* orthorhombic (Pca2_1) HfO2(001) ferroelectric capacitor with W(110) electrodes at zero bias, 8 cation planes thick, bcc W strained to fit the film, abrupt single-domain model, polarization counted from cubic fluorite, with 1/2 O added for each outermost cation at its top interface, polarized away from the top interface: PBEsol on r²SCAN+rVV10 geometries (remark: not checked against measurements; includes any change in the interface's reconstruction) uncorrected change in energy on oxygen uptake by the stoichiometric interface, with O2 at 0 K as reference -3.92 eV per O added